Calculated properties

MS1 run on dinickel silicide (P4/nmm, No. 129), (100)-oriented surface, thickness t = 8.5 Å finished: electronic density of states near the Fermi level (within about 0.2 eV) = 0.346 states/eV per atom
HSE06 run on Rb2TeCl2Br4 (I4/m), Al substituting for Te, 1 in 4 (remark: doubtful) finished: substitution energy = -2.48 eV
MACE-MPA-0 (machine-learned potential) run on Ti2W5 (R-3m) finished: ΔHf = -0.08 eV per atom
optB88-vdW run on InGa3N3As (Cm, No. 8), (010)-oriented surface, thickness t = 8.7 Å (remark: doubtful: it includes the strain energy of another functional's geometry) finished: E_surf = 0.56 J/m²
PET-MAD-S 1.6+D3(BJ) (machine-learned potential) run on GaAl2In2BP6 (Cm, No. 8) finished: bulk modulus B0 = 85 GPa
sX-LDA run on Ba2AuO2I (R-3m, No. 166), (11-20)-oriented surface, thickness t = 6.5 Å finished: electron affinity χ = 2.01 eV
revTPSS run on Ta5W3 (R32, No. 155) finished: electronic density of states near the Fermi level (within about 0.4 eV) = 0.978 states/eV per atom
optB88-vdW run on W3SeS (Cmcm) finished: electronic density of states near the Fermi level (within about 0.4 eV) = 0.731 states/eV per atom
SG4 run on Ta7NbC4 (P3m1, No. 156) finished: ΔHf = -0.66 eV per atom
SCAN+rVV10 run on LaYBiTe (R3m) (remark: doubtful: it includes the strain energy of another functional's geometry) finished: ΔHf = -1.42 eV per atom
r²SCAN run on V2Se3, neutral Se vacancy (site 3 of 3) in a sheet, 30-atom cell finished: z_max − z_min of the atomic positions = 4.414 angstrom, average outward movement of the atoms coordinating the defect site = 0.296 angstrom, largest displacement of a host atom = 1.040 angstrom
HSE06 run on ZrIrGa2 (Cmcm, No. 63) finished: calculated bandgap = 0.00 eV
LAK run on Pb6Se5Te (C2/m, No. 12), neutral vacant lead site (site 1 of 2), supercell of 36 atoms finished: calculated largest spacing between adjacent energy levels near the Fermi level = 1.191 eV, calculated HOMO-LUMO gap = 0.000 eV
WC run on AgCuGa2Se2Te2 (C2, No. 5), antimony on the tellurium site, 1 out of 10 finished: calculated HOMO-LUMO gap = 0.000 eV
HSE06 run on Ca2Ga3Al, thin (010)-oriented layer, film thickness ~9 Å, plane indexed on the ordered lattice, Zn replacing the outermost Al atoms finished: calculated bandgap = 0.00 eV
PBEsol run on L21-TiNi2Al, iron on the aluminum site, 1 out of 8 finished: substitution energy = 2.01 eV
PBEsol run on gallium tantalate (I41md, No. 109), (110)-oriented surface, thickness t = 11.6 Å finished: E_surf = 1.10 J/m²
rMS-RPBEl run on Pd3Ag (Pm-3m), (111) surface, 11.3 Å film (remark: doubtful) finished: electronic density of states near the Fermi level (within about 0.2 eV) = 1.082 states/eV per atom
HSE06 run on orthorhombic barium metasilicate finished: calculated largest spacing between adjacent energy levels near the Fermi level = 6.351 eV, calculated HOMO-LUMO gap = 6.351 eV
r²SCAN run on PtPd3Bi8 (R-3, No. 148), neutral platinum antisite on the bismuth site (next to 1 Bi and 3 Pd), supercell of 24 atoms finished: electronic density of states near the Fermi level (within about 0.4 eV) = 0.465 states/eV per atom
r²SCAN run on TiPo (P63/mmc, No. 194), (10-10)-oriented surface, thickness t = 9.7 Å finished: E_surf = 0.48 J/m²
r²SCAN run on SrBaCdPbTe4 (P-1, No. 2) finished: calculated bandgap = 0.61 eV
HSE06 run on Pt3S4Te2 (C2/m), (010) surface, 11.3 Å film finished: electron work function = 5.68 eV
r²SCAN run on Mg3Sn5O8 (P4mm, No. 99), gallium on the tin site (site 1 of 4), 1 out of 10 finished: total spin magnetic moment of the cell = 1 μ_B, maximum site-projected spin moment = 0.123 μ_B
r²SCAN run on Ag2GeSbS4 (Pmn21, No. 31), (110)-oriented surface, thickness t = 10.3 Å finished: average nearest-neighbor distance = 2.345 angstrom, distance between the top and bottom atomic planes of the slab = 10.32 angstrom, shortest interatomic distance d_min = 2.186 angstrom
PET-MAD-S 1.6 (machine-learned potential) run on NbW3S3Se5 (Cm), neutral W vacancy (site 2 of 3), 24-atom cell, from the pure elements (remark: doubtful: it includes the strain energy of another functional's geometry) finished: formation energy E_f = 3.97 eV
rVV10 run on YSI (Pmmn, No. 59), two-dimensional crystal, layer count 1 finished: ΔHf = -2.02 eV per atom
r²SCAN run on Sc2RuIr (Fm-3m, No. 225) finished: ΔHf = -0.91 eV per atom
DD-r²SCANH run on InAlPSb (Cc, No. 9), tin on the antimony site, 1 out of 8 (remark: doubtful: a hybrid seldom loses a moment, so this one has probably kept a false state from its start) finished: calculated largest spacing between adjacent energy levels near the Fermi level = 1.294 eV, calculated HOMO-LUMO gap = 0.000 eV, total spin magnetic moment of the cell = 0.000 μ_B, maximum site-projected spin moment = 0.046 μ_B
r²SCAN run on YRh2Sn (I4/mmm, No. 139), gallium on the tin site, 1 out of 8 finished: substitution energy = 0.05 eV
PBEsol+DMFT run on Co3Pt4Ni2, (100) film, about 8 Å thick (on the ordered crystal's own axes), with Al for the outermost Pt finished: calculated bandgap = 0.00 eV
r²SCAN run on SrNi4SbAs2 (P4/mmm, No. 123), neutral oxygen in an interstitial position, 32-atom simulation cell, with respect to the elemental phases finished: formation energy E_f = -1.47 eV